First-principles data

GGA-PBE run on full-Heusler NbFe2Al, (001) plane strained biaxially by -1.5% finished: density = 7.612 g/cm³, mean distance to the nearest neighbour = 2.541 Å, shortest distance from Al to its first shell of neighbours = 2.541 Å, longest distance from Al to its first shell of neighbours = 2.541 Å, strain normal to the (001) plane = 1.038 %
GGA-PBE run on FeCoPdNi [Pmm2] finished: density = 9.413 g/cm³, mean distance to the nearest neighbour = 2.540 Å, lattice constant a = 3.689 Å, lattice constant b = 3.695 Å, lattice constant c = 10.87 Å, mean distance from the Co site to its 12 nearest neighbours = 2.562 Å
GGA-PBEsol run on AlC2N [P222_1] finished: density = 3.347 g/cm³, mean distance to the nearest neighbour = 1.673 Å, lattice constant a = 3.820 Å, lattice constant b = 4.336 Å, lattice constant c = 3.894 Å, mean distance from the Al site to its 4 nearest neighbours = 1.892 Å
r²SCAN run on TaZr2W4Al [P4/mmm] finished: density = 13.39 g/cm³, mean distance to the nearest neighbour = 2.810 Å, lattice constant a = 4.646 Å, lattice constant c = 6.466 Å, mean distance from the Zr site to its 8 nearest neighbours = 2.831 Å
GGA-PBEsol run on hexagonal Gd2O3 [P-3m1] finished: density = 8.677 g/cm³, mean distance to the nearest neighbour = 2.299 Å, lattice constant a = 3.705 Å, lattice constant c = 5.835 Å, shortest distance from Gd to another atom = 2.229 Å [measured: Gd2O3 (phase not stated): density = 7.41 g/cm³ (theoretical (fully dense))]
GGA-PBEsol run on LaRh3Si2 [P6/mmm] finished: density = 8.561 g/cm³, mean distance to the nearest neighbour = 2.559 Å, lattice constant a = 5.569 Å, lattice constant c = 3.639 Å, mean distance from the Rh site to its 4 nearest neighbours = 2.428 Å
GGA-PBE run on ordered AgAsS1.5Te1.5 [Cm] finished: density = 4.556 g/cm³, mean distance to the nearest neighbour = 2.478 Å, lattice constant a = 10.93 Å, lattice constant b = 8.275 Å, lattice constant c = 8.482 Å, β of the conventional cell = 126.7 °
LDA run on PbSiBi2 [R3m] finished: density = 9.789 g/cm³, mean distance to the nearest neighbour = 2.936 Å, lattice constant a = 3.828 Å, lattice constant c = 26.20 Å, mean distance from the Si site to its 6 nearest neighbours = 2.855 Å
GGA-PBEsol run on Ga2ScAlO6 [R3], R3-ordered, unlike-pair fraction 12% finished: density = 5.165 g/cm³, mean distance to the nearest neighbour = 1.923 Å, lattice constant a = 5.018 Å, lattice constant c = 27.19 Å
r²SCAN run on MgSr2TeO6 [P4/mmm], P4/mmm-ordered, unlike-pair fraction 67% finished: density = 5.528 g/cm³, mean distance to the nearest neighbour = 2.100 Å
GGA-PBE run on TiAlSb2 [P-4m2] finished: density = 4.246 g/cm³, mean distance to the nearest neighbour = 2.719 Å, lattice constant a = 4.388 Å, lattice constant c = 6.467 Å, mean distance from the Sb site to its 4 nearest neighbours = 2.725 Å
GGA-PBEsol run on Al2NP [P-4m2] finished: density = 2.783 g/cm³, mean distance to the nearest neighbour = 2.058 Å, lattice constant a = 3.476 Å, lattice constant c = 4.885 Å, mean distance from the Al site to its 4 nearest neighbours = 2.136 Å